amorphous InGaZnO4 with a surface OH density of 6.9 nm⁻², surface Zn atom (bonded to 4 O; 2.6 Å below the adsorbate-free surface's top heavy atom) beside intact adsorbed pyridine, surface coverage 0.86 nm⁻² by r2SCAN+rVV10 (remark: one small patch, and a learned potential made the glass; the surface is metastable, as it has a lower form; a bond of the surface opens) -> minimum bond distance r_min(Zn–O) 1.90 Å, largest bond length d(Zn–O) 2.05 Å